Within r2SCAN with half a core hole, an O atom (neighbours Ga at 1.80 Å (which has 4 O), Ga at 1.81 Å (4 O); 3.35 Å from the defect) at an O vacancy (charge 0; the missing O was bonded to 3 Ga; nearest metals Ga at 1.5 Å, Ga at 1.7 Å, Ga at 2.4 Å, Ga at 3.1 Å and Ga at 3.4 Å) in amorphous Ga-Zn-O with Ga:Zn = 5:1 (spectral broadening 1 eV, measured ZnO peak used as the energy calibration standard) (remark: not checked against measurements; a learned potential made the glass) is found to have an oxygen K-edge photoabsorption cross section at peak 1 of 2 of 1.07 Mb and a σ<sub>abs</sub> at O K-edge peak 2 of 2 of 1.12 Mb.

An O atom (neighbours Ga at 1.82 Å (which has 4 O), Ga at 1.89 Å (4 O), Zn at 1.97 Å (4 O)) in low-density a-InGaZnO<sub>4</sub> model with ρ = 5.53 g·cm⁻³ (quenched, defect-free, sample ID 7, 1 eV broadening applied, energy calibrant: measured ZnO peak) was studied in r2SCAN with a full core hole (remark: not checked against measurements; a learned potential made the glass), where its O K-edge XANES peak cross-section (only peak) equals 1.71 Mb.

Within r2SCAN with half a core hole, an O atom (neighbours Zn at 2.17 Å (which has 5 O), In at 2.27 Å (5 O), In at 2.28 Å (5 O), In at 2.30 Å (5 O), In at 2.31 Å (6 O); 2.33 Å from the defect) at an O vacancy (charge 0; the missing O was bonded to 3 In; nearest metals In at 1.7 Å, In at 2.3 Å, In at 2.5 Å, In at 3.0 Å and In at 3.2 Å) in amorphous In-Zn-O with In:Zn = 2:1 (spectral broadening 1 eV, measured ZnO peak used as the energy calibration standard) (remark: not checked against measurements; a learned potential made the glass; the structure isn't a minimum in HSE06) is found to have an oxygen K-edge photoabsorption cross section at peak 1 of 2 of 1.00 Mb and a σ<sub>abs</sub> at O K-edge peak 2 of 2 of 0.91 Mb.

Within r2SCAN with a full core hole, an O atom (of a hydroxyl; neighbours Ga at 1.89 Å (which has 4 O), In at 2.23 Å (6 O); H at 0.975 Å; 0.98 Å from the defect) at interstitial H (charge +1; as a hydroxyl; nearest metals Ga at 2.5 Å, In at 2.7 Å, In at 3.0 Å, Zn at 3.0 Å and Ga at 3.1 Å) in amorphous In-Ga-Zn oxide (In:Ga:Zn = 1:2:1) (1 eV broadening, energy scale calibrated to ZnO's measured peak) (remark: not checked against measurements; a learned potential made the glass) is found to have an oxygen K-edge photoabsorption cross section at peak 1 of 3 of 1.50 Mb, a σ<sub>abs</sub> at O K-edge peak 2 of 3 of 1.24 Mb and an O K-edge XANES peak cross-section (peak 3 of 3) of 0.43 Mb.

Within LAK with a full core hole on r2SCAN geometries, an O atom (neighbours Ga at 1.99 Å (which has 5 O), Ga at 2.00 Å (5 O), In at 2.11 Å (5 O)) in a-InGaZnO (In:Ga:Zn = 1:4:1) (quenched, defect-free, sample ID 8, 1 eV broadening applied, energy calibrant: measured ZnO peak) (remark: not checked against measurements; a learned potential made the glass) is found to have an oxygen K-edge photoabsorption cross section at peak 1 of 4 of 0.94 Mb, a σ<sub>abs</sub> at O K-edge peak 2 of 4 of 0.86 Mb, an O K-edge XANES peak cross-section (peak 3 of 4) of 0.79 Mb and a photoabsorption cross-section σ at O K-edge peak 4 of 4 of 0.52 Mb.

Within LAK with a full core hole on r2SCAN geometries, an O atom (neighbours Ga at 1.82 Å (which has 3 O), Zn at 1.97 Å (4 O), In at 2.26 Å (6 O); 1.74 Å from the defect) at an O vacancy (charge 0; the missing O was bonded to 1 In, 1 Ga and 1 Zn; nearest metals Ga at 1.4 Å, Zn at 2.0 Å, In at 2.0 Å, In at 3.3 Å and Zn at 3.4 Å) in a-InGaZnO (In:Ga:Zn = 2:3:1) (spectral broadening 1 eV, measured ZnO peak used as the energy calibration standard) (remark: not checked against measurements; a learned potential made the glass) is found to have an oxygen K-edge photoabsorption cross section at peak 1 of 4 of 0.97 Mb, a σ<sub>abs</sub> at O K-edge peak 2 of 4 of 0.77 Mb, an O K-edge XANES peak cross-section (peak 3 of 4) of 0.57 Mb and a photoabsorption cross-section σ at O K-edge peak 4 of 4 of 0.56 Mb.

Within LAK with a full core hole on r2SCAN geometries, the mean spectrum of 8 random O atoms in amorphous In-Zn-O with In:Zn = 1:2 (quenched, defect-free, sample ID 1, 1 eV broadening applied, energy calibrant: measured ZnO peak) (remark: not checked against measurements; a learned potential made the glass) is found to have an oxygen K-edge photoabsorption cross section at peak 1 of 2 of 0.94 Mb and a σ<sub>abs</sub> at O K-edge peak 2 of 2 of 0.71 Mb.

An O atom (neighbours Ga at 1.87 Å (which has 4 O), Zn at 1.91 Å (3 O), Zn at 2.07 Å (4 O), Zn at 2.10 Å (4 O); 2.84 Å from the defect) at an O vacancy (charge +2; the missing O was bonded to 4 Zn; nearest metals Zn at 1.9 Å, Zn at 2.4 Å, Zn at 2.7 Å, Zn at 2.8 Å and Ga at 3.1 Å) in amorphous Ga-Zn-O with Ga:Zn = 1:5 (spectral broadening 1 eV, measured ZnO peak used as the energy calibration standard) was studied in LAK with a full core hole on r2SCAN geometries (remark: not checked against measurements; a learned potential made the glass; includes a lasting rearrangement of the glass), where its oxygen K-edge photoabsorption cross section at peak 1 of 2 equals 0.93 Mb and its σ<sub>abs</sub> at O K-edge peak 2 of 2 equals 1.09 Mb.

An O atom (neighbours In at 2.07 Å (which has 6 O), In at 2.16 Å (6 O), In at 2.19 Å (6 O), In at 2.28 Å (7 O)) in non-crystalline In<sub>2</sub>O<sub>3</sub> (quenched, defect-free, sample ID 6, 1 eV broadening applied, energy calibrant: measured ZnO peak) was studied in r2SCAN with half a core hole (remark: not checked against measurements; a learned potential made the glass), where its oxygen K-edge photoabsorption cross section at peak 1 of 2 equals 1.46 Mb and its σ<sub>abs</sub> at O K-edge peak 2 of 2 equals 1.05 Mb.

An O atom (neighbours Ga at 1.84 Å (which has 5 O), Ga at 1.85 Å (5 O), In at 2.17 Å (6 O)) in amorphous In-Ga-O with In:Ga = 1:2 (quenched, defect-free, sample ID 6, 1 eV broadening applied, energy calibrant: measured ZnO peak) was studied in LAK with a full core hole on r2SCAN geometries (remark: not checked against measurements; a learned potential made the glass), where its oxygen K-edge photoabsorption cross section at peak 1 of 3 equals 0.95 Mb, its σ<sub>abs</sub> at O K-edge peak 2 of 3 equals 0.85 Mb and its O K-edge XANES peak cross-section (peak 3 of 3) equals 0.81 Mb.

An O atom (neighbours Ga at 1.84 Å (which has 4 O), Ga at 1.89 Å (4 O), Zn at 2.03 Å (4 O)) in amorphous Ga-Zn-O with Ga:Zn = 1:1 (quenched, defect-free, sample ID 8, 1 eV broadening applied, energy calibrant: measured ZnO peak) was studied in r2SCAN with half a core hole (remark: not checked against measurements; a learned potential made the glass), where its oxygen K-edge photoabsorption cross section at peak 1 of 3 equals 1.28 Mb, its σ<sub>abs</sub> at O K-edge peak 2 of 3 equals 1.22 Mb and its O K-edge XANES peak cross-section (peak 3 of 3) equals 0.51 Mb.

An O atom (neighbours Ga at 1.86 Å (which has 5 O), Zn at 1.95 Å (4 O), Zn at 1.97 Å (4 O), Zn at 2.05 Å (4 O)) in amorphous Ga-Zn oxide (Ga:Zn = 1:2) (defect-free, quenched sample 6, 1 eV broadening, energy scale calibrated to ZnO's measured peak) was studied in LAK with a full core hole on r2SCAN geometries (remark: not checked against measurements; a learned potential made the glass), where its oxygen K-edge photoabsorption cross section at peak 1 of 2 equals 1.73 Mb and its σ<sub>abs</sub> at O K-edge peak 2 of 2 equals 0.56 Mb.

The mean spectrum of 8 random O atoms in amorphous In-Ga-O with In:Ga = 1:5 (quenched, defect-free, sample ID 4, 1 eV broadening applied, energy calibrant: measured ZnO peak) was studied in LAK with a full core hole on r2SCAN geometries (remark: not checked against measurements; a learned potential made the glass), where its oxygen K-edge photoabsorption cross section at peak 1 of 2 equals 1.11 Mb and its σ<sub>abs</sub> at O K-edge peak 2 of 2 equals 0.74 Mb.

Within r2SCAN with a full core hole, an O atom (neighbours Zn at 1.94 Å (which has 4 O), Zn at 1.95 Å (4 O), Zn at 2.02 Å (4 O), In at 2.23 Å (6 O); 3.99 Å from the defect) at an O vacancy (charge 0; the missing O was bonded to 2 In and 2 Zn; nearest metals In at 1.2 Å, Zn at 2.0 Å, In at 2.5 Å, Zn at 2.7 Å and Zn at 3.6 Å) in amorphous In-Zn-O with In:Zn = 1:5 (spectral broadening 1 eV, measured ZnO peak used as the energy calibration standard) (remark: not checked against measurements; a learned potential made the glass) is found to have an oxygen K-edge photoabsorption cross section at peak 1 of 3 of 0.96 Mb, a σ<sub>abs</sub> at O K-edge peak 2 of 3 of 1.02 Mb and an O K-edge XANES peak cross-section (peak 3 of 3) of 0.40 Mb.

An O atom (of a hydroxyl; neighbours Ga at 1.93 Å (which has 4 O), Zn at 2.09 Å (4 O); H at 0.971 Å; 0.97 Å from the defect) at interstitial H (charge +1; as a hydroxyl; nearest metals Ga at 2.5 Å, Zn at 2.6 Å, In at 3.0 Å, Zn at 3.0 Å and Zn at 3.1 Å) in amorphous In-Ga-Zn oxide (In:Ga:Zn = 1:3:6) (1 eV broadening, energy scale calibrated to ZnO's measured peak) was studied in r2SCAN with a full core hole (remark: not checked against measurements; a learned potential made the glass), where its O K-edge XANES peak cross-section (only peak) equals 1.92 Mb.